crystal  symmetry  system  theory  remark  result
wurtzite AlN  P63mc  Ga on Al's site next to Li on Al's site, charge 0, spin 1, about Cs symmetry, nucleus: Li with 4 N at 1.90 to 2.27 Å, part of the defect, 2.21 Å from the atom with the most spin  hybrid DFT (HSE06)  -  isotropic HFCC of ⁷Li -7.91 MHz; dipolar HFCC A_dip of ⁷Li (A∥ = A_iso + 2A_dip) -1.52 MHz; quadrupole coupling constant χ(⁷Li) 0.43 MHz; quadrupolar asymmetry parameter ηQ 0.38; integrated spin magnetization in the atom's Voronoi volume 0.062 electrons; PAW-sphere s spin population of the atom -0.002 electrons
alpha-Al2O3  R-3c, #167  F_O-Zr_Al complex, charge -2, atom: Zr with 5 O at 2.10 to 2.47 Å, 1 F at 2.20 Å and 1 Al at 2.60 Å, part of the defect  DFT (r2SCAN)  -  ground-state partial charge on zirconium from Bader analysis 1.28 e
amorphous mixed oxide of indium, gallium and zinc in the atomic proportions 3:2:1  -  O atom (bonded to 2 In, 1 Ga and 1 Zn; 3.63 Å from the defect) at interstitial H (charge -1; as a hydroxyl; nearest metals In at 2.6 Å, In at 2.6 Å, Ga at 2.7 Å, In at 2.7 Å and Ga at 3.0 Å)  DFT (r2SCAN)  not checked against measurements; a learned potential made the glass; it may ionize in a larger cell; metals trap two of the electrons, and in HSE06 such forms are almost never as stable as charge +1; without the cell's charged background, about 0.2 eV higher per unit of positive charge; with the core hole its sign may differ  O 1s binding energy shift in the initial-state approximation, relative to the O mean in the pristine film 0.63 eV; ΔEB(O 1s, initial state) with respect to the same site in the defect-free cell 0.01 eV
the reaction Al(CH3)2Cl* → Al(CH3)Cl* + CH3* on Al/Ni-terminated NiAl(110) precovered with 22.4 Ni per nm²  -  0.94 nm² cell  harmonic transition-state theory on RPBE//rev-vdW-DF2  the surface itself rearranges; may be too fast, as any rise to the separated fragments isn't counted  log₁₀ of the surface reaction probability per collision from the gas phase at 300 °C 0.0
α-cristobalite SiO2(101) with 4.9 single silanols per nm²  -  band of the Si-O stretch of OH bonded to Hf and Si (one mode per cell) at the reacting site after the step O-HfCl3* + H2O2 → O-HfCl2(OOH)* + HCl (earlier: HfCl4 binds at O-H and loses Cl as HCl), 1.6 nm² cell  rev-vdW-DF2  not checked against measurements; the product may have lower forms; less sure, as it couples to atoms that were held  IR intensity per cell with the field normal to the surface 32 km/mol
4H-SiC  -  Ga_Si-F_i complex, 4H, q = 0, Cs symmetry  DFT (r2SCAN)  -  F-C bond distance at the defect site 1.468 Å; total magnetic moment (spin contribution) 0 μ_B
one-electron reductive loss of 3 H2O from aqueous [Cu(C4H4O4)(H2O)5] giving [Cu(C4H4O4)(H2O)2]⁻  -  ligand, in any protonation state: succinate  r2SCAN-D4/SMD//B3LYP-D4 with 12 explicit outer waters  the method's mean absolute error on like measurements is 0.30 V  standard reduction potential E° versus the standard hydrogen electrode -0.09 V
fluorinated monoclinic HfO2(-111) at a coverage of 18.3 F nm⁻²  -  one impact of a neutral 75 eV Ar atom, incident along the normal, aimed at a point 0.1 Å from the middle of the widest gap between the top atoms, on a line that passes 1.73 Å from F 1.0 Å above the top and 1.85 Å from F 0.3 Å above the top, slab at 0 K, depths below the host's highest atom, negative above it  r2SCAN molecular dynamics  one trajectory, not a mean  kinetic energy of the substrate at t = 0.7 fs 0.00 eV; kinetic energy of the substrate at t = 4.1 fs 0.00 eV; kinetic energy of the substrate at t = 7.5 fs 0.00 eV; kinetic energy of the substrate at t = 11 fs 0.07 eV; kinetic energy of the substrate at t = 14.5 fs 0.66 eV; kinetic energy of the substrate at t = 19.5 fs 10.75 eV